First-principles data

We ran RPBE//rev-vdW-DF2 on the reaction CCF* → CF* + C* on Ir(100) (remark: not checked against measurements) and found that its reaction energy with each species adsorbed separately is -0.77 eV. When cyclo[CCHCHCHCHCH]* + O* → cyclo[CCCHCHCHCH]* + OH* on Rh(100) is calculated with RPBE//rev-vdW-DF2 (remark: not checked against measurements), the reaction energy with each species adsorbed separately is -0.35 eV.